DFT results

* reaction Ir(EtCp)(cod)* → Ir(cyclo[C(CHCH3)CHCHCHCH])(cod)* + H* on Ir(111) precovered with 1.2 (EtCp) per nm², 1.61 nm² cell, cod: 1,5-cyclooctadiene: RPBE//rev-vdW-DF2 (remark: the barrier may be too high, as the path starts above the reactants' lowest state; the reactant is unbound in this method, so this means little) forward barrier Ea,fwd, referenced to the adsorbed reactant 1.13 eV
* unsupported 8-cation-layer Hf0.5Zr0.5O2 (110) slab cleaved from the monoclinic P21/c phase, Hf planes alternating with Zr planes, H2O coverage: 3 per 38 Å² cell on each face: r²SCAN+rVV10 (remark: the same calculation in HSE06 missed its lab check; sensitive to the arrangement of H; the k-mesh can miss a band edge) E_vac − E_VBM(bulk) on the side with the higher vacuum level 6.22 eV, bulk-referenced IP of the surface with the lower vacuum energy 6.11 eV
* Ru(Me-amd)2(CO)2 adsorbed on Ru(0001) precovered with 5.0 O per nm², 1.59 nm² cell, Me-amd: N,N'-dimethylacetamidinate: r²SCAN+rVV10//rev-vdW-DF2 (remark: the same calculation in rev-vdW-DF2 missed its lab check on clean surfaces) adsorption energy (negative values indicate binding) -3.60 eV, change in adsorption energy relative to the clean surface (positive = weaker binding) 0.70 eV
* P42/nmc tetragonal HfO2, Mg on 6.25% of cation sites, compensating O vacancies on 3.12% of O sites, epitaxial constraint: polar phase (111), biaxial strain +2%, orientation of lowest energy for this phase, 1 SQS, Hf30Mg2O62: r²SCAN+rVV10 (remark: the tetragonal cell is distorted, and is tetragonal only on average) density ρ 9.976 g/cm3, effective polar-mode frequency 255 cm-1
* molybdenum (100) surface, bare before adsorption, with 10.1 × 10¹⁴ S atoms/cm² adsorbed, reaction 1/2 S2(g) → S(surface), A = 0.79 nm² per surface cell: rev-vdW-DF2//r²SCAN+rVV10 (remark: r2SCAN+rVV10 missed its lab check; r2SCAN+rVV10's magnetism here may be an artefact) coverage-averaged reaction energy, 0 → this coverage -3.59 eV, average reaction energy from 7.6 per nm² to this coverage -3.16 eV
* Si(110) with adsorbed H covering the rest of the surface, band of the rock of GeH3 bonded to Si (mixed with the motion of the slab's own bonds; 2 modes per cell) at the reacting site after the step GeH4(g) → GeH3* + H* (at two bonded surface atoms (bare Si and bare Si)), A_cell = 1.3 nm²: PBEsol (remark: not checked against measurements; the product may have lower forms; rough, from few k-points) absolute IR intensity A per cell (E ∥ surface, both directions summed) 2.4 km/mol
* Al in place of one Si atom in the top plane of the Si-terminated CoSi2(111) surface: rev-vdW-DF2 (remark: this method missed its lab check on pure metals; the thin clean slab is slightly more stable with its upper planes slid) E_sub (Al replacing Si, solid Al and Si as references) 0.21 eV, ΔE_seg (this site minus the equivalent site at 6.1 Å depth) 0.12 eV
* alpha-Al2O3 (space group R-3c), N on O's site, neutral, 1 unpaired electron, 1e20 defects/cm³, averaged over directions: HSE06 (partly with r²SCAN force constants) + T-matrix and Boltzmann transport (remark: the same calculation in r2SCAN missed its lab check; leaves out scattering by the defect's spin or reorientation) lattice thermal conductivity at 300 K with defect scattering from the mass difference only 37.3 W/(m K), lattice thermal conductivity κL at 300 K including only the force-constant perturbation of the defect 36.3 W/(m K)
* reaction Sc(CH3C(CH2)CH3)Cp2* → ScCp2* + CH3C(CH2)CH3* on Al/Sc-terminated Al3Sc(111): rev-vdW-DF2 (remark: this method puts whole depositions too far uphill) ΔrE for separately adsorbed species -0.62 eV
* N_O defect in amorphous InGaZnO4 with a low mass density of 4.75 g cm⁻³, first shell of the O site before the defect is introduced: Ga at 1.82 Å, In at 2.07 and 2.17 Å: r2SCAN (remark: a learned potential made the glass; not checked against measurements, and a related check on crystals missed; a single hole may be bound too weakly; one site in one model) effective electron correlation energy (U) 1.34 eV
* amorphous TiO2 with 4.1 OH per nm², reaction Hf(NO3)4 → Hf(NO3)3* + NO3*, 1.46 nm² cell, gas at 10 Pa: transition-state theory on HSE06-D3(BJ)//r²SCAN+rVV10 (remark: r2SCAN+rVV10 missed its lab check on sticking probabilities; a lower path may exist; one patch of a glass that a learned potential made; the product can fall back, so it assumes a further step that takes 1 s) lg(r_net / s⁻¹) per site, competing pathways excluded, T = 150 °C -1.1, lg(r_net / s⁻¹) per site, competing pathways excluded, T = 250 °C -1.6, lg(r_net / s⁻¹) per site, competing pathways excluded, T = 350 °C -3.8, lg(r_net / s⁻¹) per site, competing pathways excluded, T = 450 °C -5.5
* 5-layer stack of MoS2 in AbA BaB CbC BcB CbC stacking, bottom-up stacking notation, uppercase anions: LDA (remark: not checked against measurements) computed energy gap 0.79 eV
* reactant complex of the gas-phase ligand exchange Ir(acac)(CO)2 + AlH3 → IrH(CO)2 + AlH2(acac), singlet; acac: acetylacetonate: ωB97M-V//ωB97X-D3(BJ) (remark: not checked against measurements) H − H(separated reactants) at 298 K -71.6 kJ/mol
* bcc Mo(110) / 7.2 N atoms per nm² / hcp Ru(0001) junction, listed bottom to top, common cell with 14:15 surface unit cells, peak strain 1.4%, successive crystals' close-packed directions rotated 11°: r2SCAN (remark: an idealized interface) average QTAIM (Bader) charge of the interlayer N atoms -1.49 e, minimum N-Mo distance 2.00 Å, minimum N-Ru distance 3.40 Å
* w-Al0.75Sc0.25N:Ga with Ga at 50% of cation sites, no applied stress, one SQS realization with cell contents Ga24Sc12Al12N48: PBEsol (remark: the same calculation in r2SCAN+rVV10 missed its lab check) electromechanical coupling factor kt² 8.9 %
* gas-phase oxidative addition CuCp + Si2H6 → Cu(SiH3)2Cp: ωB97M-V//ωB97X-D3(BJ) transmission coefficient κ (Eckart tunneling, highest TS, 100 °C) 1, transmission coefficient κ (Eckart tunneling, highest TS, 200 °C) 1, transmission coefficient κ (Eckart tunneling, highest TS, 300 °C) 1, transmission coefficient κ (Eckart tunneling, highest TS, 400 °C) 1